Computed values

crystal & symmetry & system & method & remark & result \\
\hline
gaseous FeO(OH)⁻ & - & quintet, anion of: hydroxooxoiron & ωB97X-D3(BJ) & - & energy of zero-point vibrations 0.380 eV \\
gas-phase ion-pair formation e⁻ + GaMe(OtBu) → GaMe⁺ + OtBu⁻ + e⁻ & - & - & B2GP-PLYP-D3(BJ)//ωB97X-D3(BJ) & not checked against measurements & thermodynamic threshold energy at 0 K 8.45 eV \\
non-crystalline SiO₂ with 4.1 surface OH per nm² & - & reaction O-H* + O-GaMe2* → (O)2GaMe* + CH4 (later ligand exchange; following O-H* + GaMe3 → O-GaMe2* + CH4; the grafted Ga is bonded to one O and one OH of the surface), 1.45 nm² cell & HSE06-D3(BJ)//r2SCAN+rVV10 & not checked against measurements; one patch of a glass that a learned potential made & energy of reaction to the separated products 0.00 eV; reaction energy including product desorption, at the best site found -0.13 eV; ΔE_r to the adsorbed product state, prior to desorption -0.18 eV; energy of desorption of the gaseous product 0.18 eV \\
CHC(a) → CH(a) + C(a), CoSi(100), Co/Si termination & - & - & r2SCAN+rVV10//rev-vdW-DF2 & not checked against measurements; the surface itself rearranges; the slab's lower magnetic state isn't used & ΔE_rxn (species adsorbed separately) 0.52 eV \\
monoclinic ZrO₂ & - & La substitutional on Zr (LaZr), charge +1, spin 1, about C1 symmetry, nucleus: Zr with 7 O at 2.01 to 2.35 Å, 2.13 Å from the atom with the most spin & r2SCAN on HSE06 geometries & a lower, rearranged state exists; the isotropic part lacks core polarization; in a test radical the isotropic part was over 25% off the all-electron value & anisotropic component (A∥ − A_iso)/2 of the ⁹¹Zr hyperfine tensor -0.67 MHz \\
amorphous indium gallium zinc oxide with an atomic ratio of In:Ga:Zn = 2:1:2 & - & O atom (bonded to 2 In, 1 Ga and 1 Zn; 3.09 Å from the defect) at an O vacancy (charge 0; the missing O was bonded to 3 In; nearest metals In at 1.8 Å, In at 1.9 Å, In at 2.5 Å, In at 3.2 Å and Zn at 3.5 Å) & DFT (r2SCAN) & not checked against measurements; a learned potential made the glass; with the core hole its sign may differ & initial-state chemical shift of the O 1s binding energy from its mean in the defect-free film 0.37 eV; initial-state O 1s core-level shift (CLS) from the same atom's binding energy in the pristine structure -0.01 eV \\
the aqueous cleavage of the Si-O bond of Si(OSiH3)3-OH (a cluster model of SiO2) by H2O2 (keeping its O-O bond) & - & 3 further explicit waters, etchant at 1 mol/L, associative path & ωB97M-V/SMD//B3LYP-D4 & this method missed its lab check & electronic part (gas phase) of the Gibbs activation barrier at 25 °C 5.6 kJ/mol; continuum solvation contribution to ΔG‡ at 25 °C 20.4 kJ/mol; zero-point energy contribution to the Gibbs free energy of activation at 25 °C 0.7 kJ/mol; thermal enthalpy part of the Gibbs energy barrier at 25 °C -5.4 kJ/mol; entropic contribution (−TΔS‡) to the Gibbs free energy of activation at 25 °C 66.6 kJ/mol \\
4H-SiC & P63mc & interstitial W, 4H polytype, charge +1, spin 1/2, about C3v symmetry, nucleus: C with 4 Si at 1.88 to 1.89 Å, 5.06 Å from the atom with the most spin, mean of 3 alike & DD-PBE0 on HSE06 geometries & - & carbon-13 contact hyperfine coupling 7.71 MHz; anisotropic ¹³C HFC A_aniso (A∥ = A_iso + 2A_aniso) 0.59 MHz; net spin within the atom's Voronoi cell 0.005 electrons \\
freestanding (1̄11)-oriented monoclinic HfO₂ (P21/c) thin film with a thickness of 6 cation layers & - & bare, doped with 2 Gd for Hf and 1 O vacancy per 44 Å² cell, dopants in the middle layers & PBEsol on r2SCAN+rVV10 geometries & not checked against measurements & E_sol vs. Gd₂O₃ (bixbyite, consumed) and HfO₂ (monoclinic, released) 0.770 eV per Gd; magnitude of the change in the vacuum-level step ΔE_vac due to doping 0.51 eV \\
W(110) (clean surface) & - & reaction Ru(cymene)(chd) → RuC16H20* + H* + H* (in which further bonds part too; Ru(cymene)(chd) = (1,3-cyclohexadiene)(p-cymene)ruthenium), 1.13 nm² cell & optB88-vdW//r2SCAN+rVV10 & r2SCAN+rVV10 missed its lab check on barriers; from a constrained structure, not a true saddle & TS energy relative to separated reactants -3.02 eV \\
gaseous PbS2 & - & name: lead disulfide & ωB97M-V//ωB97X-D3(BJ) & not checked against measurements; spin-contaminated & VDE of the anion 3.23 eV \\
Co(0001) with adsorbed HI & - & - & detailed balance with unit sticking on rev-vdW-DF2 & this method missed its lab check on binding energies & log10 of the desorption rate constant in s⁻¹ at 200 °C 8.8; log10 of the desorption rate constant in s⁻¹ at 300 °C 9.8; log10 of the desorption rate constant in s⁻¹ at 400 °C 10.5 \\
non-crystalline Al₂O₃ carrying 7.2 OH per nm² of surface & - & O atom (bonded to C, and to Al of the surface) of intact adsorbed CoCp(CO)2, coverage 0.90 per nm² & r2SCAN ΔSCF on r2SCAN+rVV10 geometries & its lab check passed, but had no case like this; one small patch, and a learned potential made the glass; the surface is metastable, as it has a lower form & O 1s BE (vs. E_vac of the adsorbate-free surface, one-point calibration to experiment) 539.21 eV; ΔE_B(O 1s) relative to the substrate line 3.17 eV; initial-state contribution to the O 1s core-level shift relative to the substrate peak 3.34 eV; final-state contribution to the O 1s core-level shift relative to the substrate peak -0.17 eV \\
amorphous Si₂N₂O substrate exposing 1.7 NH₂, 3.4 OH and 3.4 NH sites per square nanometer & - & methylsilane adsorbed, 1.18 nm² cell & transition-state theory on rev-vdW-DF2//r2SCAN+rVV10 & not checked against measurements; one patch of a glass that a learned potential made; the slab has a lower form & activation energy for molecular desorption from the Arrhenius equation at 250 °C 0.24 eV; log10 of the molecular desorption rate constant in s⁻¹ at 150 °C 12.2; log10 of the molecular desorption rate constant in s⁻¹ at 250 °C 12.7; log10 of the molecular desorption rate constant in s⁻¹ at 350 °C 13.1 \\
MoSi₂ & I4/mmm & C11b structure, under a constant hydrostatic tension of 2 GPa, in tension along [001], other stresses relaxed, stress and strain counted from the hydrostatic state & DFT (r2SCAN) & past the first instability in r2SCAN & relative change in volume ΔV/V_0 under 10% tensile strain 6.8 %; relative change in volume ΔV/V_0 under 12.5% tensile strain 8.4 %; relative change in volume ΔV/V_0 under 15% tensile strain 10.2 %; relative change in volume ΔV/V_0 under 17.5% tensile strain 12.0 %; relative change in volume ΔV/V_0 under 20% tensile strain 13.9 %; relative change in volume ΔV/V_0 under 22.5% tensile strain 15.9 % \\
WGe₂ & Pnma & r2SCAN structure, axes b < a < c & LAK + Boltzmann transport with a constant mean free path & the same calculation in r2SCAN missed its lab check; a component's sign depends on the scattering that is assumed & low-field ordinary Hall constant at 295 K for a field applied along the a direction (positive if hole-like) 27.8 ×10⁻¹⁰ m³/C; initial slope dρ_H/dB of the ordinary Hall resistivity for B ∥ b at 295 K (negative if electron-like) -45.1 ×10⁻¹⁰ m³/C; low-field ordinary Hall coefficient R_H at 295 K for B ∥ c -9.57 ×10⁻¹⁰ m³/C; directional mean of the ordinary Hall coefficient for ω_cτ ≪ 1 at 295 K (R_H < 0 for electrons) -8.95 ×10⁻¹⁰ m³/C \\
Ir(211) with adsorbed CH₂C(C)OH & - & - & RPBE//rev-vdW-DF2 & the same calculation in rev-vdW-DF2 missed its lab check & formation energy relative to CH₄(g), H₂O(g) and H₂(g) 3.98 eV \\
Na/Cu(100) (single adatom) & - & - & RPBE & the same calculation in r2SCAN+rVV10 missed its lab check on barriers & ΔE_hop, easy direction 0.084 eV \\
bulk ZnO crystal & P63mc & etch reaction ZnO(s) + 2 HCl(g) + THF(g) → ZnCl2(THF)(g) + H2O(g) & RPBE//r2SCAN+rVV10 & only r2SCAN+rVV10 has a lab check's verdict & overall reaction energy per atom removed -1.21 eV \\
the reaction CCHC(C)CH(C)O* → CCHC(C)CHC* + O* on Ru(10-11) & - & - & RPBE//rev-vdW-DF2 & not checked against measurements & ΔE_rxn (species adsorbed separately) -1.71 eV \\
gaseous IrH(PF3)4 & - & name: hydridotetrakis(trifluorophosphine)iridium & ωB97M-V//ωB97X-D3(BJ) & - & energy of the optimised cation relative to the vertically ionised molecule -1.30 eV \\
amorphous indium gallium zinc oxide with an atomic ratio of In:Ga:Zn = 4:2:3 & - & O atom (bonded to 2 In and 2 Zn; 2.87 Å from the defect) at an O vacancy (charge +2; the missing O was bonded to 2 In and 2 Zn; nearest metals Zn at 2.3 Å, In at 2.5 Å, Zn at 2.6 Å, In at 3.1 Å and In at 3.3 Å) & HSE06 on r2SCAN geometries & such values missed their lab check; a learned potential made the glass & ¹⁷O QCC (C_Q) 4.20 MHz \\
gas-phase dissociation GaMe3 → GaMe2 + CH3 & - & - & r2SCAN-D4//ωB97X-D3(BJ) & not checked against measurements & bond dissociation energy at 0 K 2.98 eV \\
gas-phase reaction [GeBr2]2 → 2 GeBr2 & - & - & a collision-limit estimate on CCSD(T)//PBE0-D3(BJ) & not checked against measurements & upper-limit estimate of log10(k_∞ / s⁻¹) at T = 200 °C 10.1; upper-limit estimate of log10(k_∞ / s⁻¹) at T = 300 °C 11.6; upper-limit estimate of log10(k_∞ / s⁻¹) at T = 400 °C 12.7 \\
the gas-phase dissociative electron attachment e⁻ + Ta(NtBu)H → Ta(NtBu) + H⁻ & - & - & r2SCAN-D4//ωB97X-D3(BJ) & not checked against measurements; a ground state's spin is unsure; lacks the spin-orbit correction & thermodynamic threshold energy at 0 K 2.28 eV \\
face-centred cubic rhodium (110) surface carrying one oxygen adatom per surface cell & - & 123 Å² surface cell & PBEsol + Boltzmann transport & the same calculation in r2SCAN missed its lab check & degree of diffuse electron scattering, 1 - p (0 when purely specular) 0.579; resistivity increase due to surface scattering times film thickness, per surface, for thick films, averaged over the direction of current flow 3.47 μΩ cm nm; (ρ − ρ_bulk)·d per surface of a thick film, current parallel to [11̄0] 2.83 μΩ cm nm; (ρ − ρ_bulk)·d per surface of a thick film, current parallel to [001] 4.12 μΩ cm nm; diffuse scattering cross-section per defect, σ_diff 12.1 Å²; defect-induced increase in the resistivity-thickness product, scaled to a defect density of 1 nm⁻² 0.72 μΩ cm nm \\
Chevrel-phase TlMo₆S₈ & - & r2SCAN structure & DFT-PBEsol & - & (ρ₀λ)_a, constant mean free path 37.5 ×10⁻¹⁶ Ω m²; ρ₀λ product along c (constant mean free path approximation) 42.2 ×10⁻¹⁶ Ω m²; resistivity × mean free path (constant MFP, based on direction-averaged conductivity) 39.0 ×10⁻¹⁶ Ω m² \\
polar orthorhombic (Pca21) Hf0.5Zr0.5O2 with Mg on 6.25% of the cation sites and compensating vacancies on 3.12% of the O sites & - & (001) film at +2% biaxial strain, one quasi-random Hf15Zr15Mg2O62 cell, single domain, axis 1 the long one and 3 along the polarization as counted from fluorite & r2SCAN+rVV10 & not checked against measurements & effective d33 of a film clamped by its substrate, along the film normal -3.90 pm/V \\
non-crystalline In-Zn oxide of metal composition In:Zn = 1:3 & - & In atom (neighbours O at 2.05, 2.07, 2.12, 2.28 and 2.29 Å; nearest metal Zn at 3.07 Å; 4.7 Å from the defect) at an O vacancy (charge +1; the missing O was bonded to 4 Zn; nearest metals Zn at 1.7 Å, Zn at 2.0 Å, Zn at 2.4 Å, Zn at 2.5 Å and Zn at 3.4 Å) & LAK on r2SCAN geometries & not checked against measurements; a learned potential made the glass; the isotropic part lacks core polarization; this form is never the stable one in HSE06 & a_iso(¹¹⁵In) 122 MHz; ¹¹⁵In hyperfine coupling tensor principal component (smallest in magnitude) 117 MHz; A_mid(¹¹⁵In) (hyperfine principal value of intermediate magnitude) 118 MHz; largest-magnitude principal value of the ¹¹⁵In hyperfine tensor 130 MHz \\
bixbyite In₂O₃ & Ia3̄ & Mo substitutional on In (MoIn), in its lowest form at each charge & DD-r2SCAN & not checked against measurements & (+/2+) charge transition level above the VBM 2.57 eV; pressure coefficient of ε(+2/+1) − E_V -9 meV/GPa; pressure dependence of the (+2/+1) level depth below E_C, d(E_C − E_T)/dP 45 meV/GPa \\
gaseous Ir(CO) & - & name: carbonyliridium & ωB97M-V//ωB97X-D3(BJ) & - & Ir(5d) character of the attached electron's orbital at the anion's equilibrium geometry 99 %; root-mean-square (RMS) radius of the orbital occupied by the extra electron in the geometry-optimized anion 1.1 Å \\
reaction Si(OH)₃(N(CH₃)₂) + H₂O = CH₃(NHCH₃) + Si(OH)₄ (aqueous, as written) & - & undissociated molecules at 1 mol/L in pure water, no explicit solvent & ωB97M-V/C-PCM//B3LYP-D4 & checked against only a few measurements & ΔG at 25 °C -57.0 kJ/mol \\